First-principles data

crystal, space group, functional, volume per atom [Å³ per atom]
ordered W₀.₂₅Mo₀.₇₅S₂, No. 187, rVV10, 18.6